compound  space group  case  method  remark  result  observed
β-MoGe2  I4/mmm  Zn substituting for Ge, 1 in 18  PET-OMat-S (machine-learned potential)  -  substitution energy 0.51 eV  -
GeSi<sub>3</sub>C<sub>3</sub>Sn  P1  -  DFT (r2SCAN)  -  density of states within about 0.4 eV of the Fermi level 0.118 states/eV per atom  -
AuAl  P-6m2  -  DFT (r2SCAN)  -  density of states within about 0.4 eV of the Fermi level 0.284 states/eV per atom  -
NaH<sub>3</sub>O<sub>2</sub>  Pbca  ultrathin sheet, thickness of 2 layers  HSE06+D3  doubtful: two programs disagree under rVV10  calculated band gap 5.73 eV  -
Hf3Ge2  P4/mbm  -  DFT (r2SCAN)  -  lattice constant a 7.111 Å; lattice constant c 3.708 Å  a = 7.06, c = 3.72 Å (U3Si2 type)
Rb2NaIrBr6  P-3m1  -  MS0  -  calculated smallest direct gap 2.220 eV  -
La3Ir2PtSn3  P31m  Bi substituting for Sn, 1 in 9  DFT (r2SCAN)  -  lattice constant a 7.609 Å; lattice constant c 4.215 Å; mean distance from the doped site to its 4 nearest neighbours 2.959 Å; change in volume per atom 0.770 %  -
Ta<sub>5</sub>Mo<sub>4</sub>Ni (110)  P4/mmm  t<sub>film</sub> = 9.0 Å  r²SCAN+rVV10  -  surface energy 3.06 J/m2  -
Pd5SnSi  P4/mmm  neutral Si vacancy, 28-atom cell  SCAN+rVV10  -  density of states within about 0.4 eV of the Fermi level 0.399 states/eV per atom  -
Y<sub>2</sub>Zr<sub>2</sub>N<sub>3</sub>  C2/m  -  PET-OMat-S (machine-learned potential)  -  shear modulus (Hill average) 91.96 GPa; Young's modulus (Hill average) 227.0 GPa; Poisson's ratio (Hill average) 0.234  -
ScZn<sub>2</sub>  P6<sub>3</sub>/mmc  Cd<sub>Zn</sub> center (6-fold site), 1-in-24 replacement  optB88-vdW  -  density of states within about 0.4 eV of the Fermi level 0.893 states/eV per atom  -
CsLi<sub>2</sub>Br<sub>3</sub>  P-4m2  Se<sub>Br</sub> center (4-fold site), 1-in-24 replacement  hybrid DFT (HSE06)  -  lattice constant a 4.287 Å; lattice constant c 9.932 Å; mean distance from the doped site to its 4 nearest neighbours 2.591 Å; change in volume per atom 0.231 %  -
Y<sub>2</sub>MnPt<sub>3</sub>Si<sub>4</sub>  P-4m2  Mg<sub>Mn</sub> center, 1-in-4 replacement  DFT (r2SCAN)  doubtful: the cells may be in different spin or electronic states, so their differences needn't come from the stated change  substitution energy -2.57 eV  -
Co<sub>3</sub>PtPd (11-20)  R3m  t<sub>film</sub> = 7.9 Å  DFT (PBEsol)  -  work function 4.78 eV  -
MgAu<sub>5</sub>Al  P4/mmm  In<sub>Au</sub> center (12-fold site), 1-in-20 replacement  DFT (r2SCAN)  doubtful  density of states within about 0.4 eV of the Fermi level 0.254 states/eV per atom  -
BaSrO2  P-6m2  (11-20) surface, 7.3 Å film  MACE-MPA-0 (machine-learned potential)  -  surface energy 0.62 J/m2  -